When a nanosheet of GaTeSiAs (bilayer, 180° twist, Te on top of As) is calculated with PBEsol+D3(BJ), the interlayer binding energy of the bilayer is 0.343 J m⁻².
When a nanosheet of WSTe (bilayer, 180° twist, S on top of Te) is calculated with DFT (LDA), the interlayer binding energy of the bilayer is 0.100 J m⁻².